First-principles data

r2SCAN gives an O atom (neighbours Zn at 1.97 Å (which has 5 O), In at 2.17 Å (4 O), In at 2.17 Å (5 O), In at 2.21 Å (5 O); 3.07 Å from the defect) at an O vacancy (charge +1; the missing O was bonded to 2 In, 1 Ga and 1 Zn; nearest metals In at 2.1 Å, In at 2.2 Å, Ga at 2.4 Å, Zn at 2.5 Å and In at 3.2 Å) in amorphous InGaZnO4 (remark: a learned potential made the glass; this form is never the stable one in HSE06) an integrated s spin density within the atom's PAW sphere of 0.009 electrons and a p contribution to the atom's net spin in its projector augmented-wave (PAW) sphere of 0.071 electrons.